Calculated properties

Crystal; System; Method; h_B above the clean-surface top atomic plane [Å]; B–Ru nearest-neighbour distance [Å]; net Bader charge of B [e]
transition state of boron in-diffusion at the (10-11) surface of ruthenium; 1.5 B atoms per nm², between the lowest-energy surface and subsurface (depth ≤ 2.15 Å) sites; rev-vdW-DF2; 0.74; 1.94; 0.10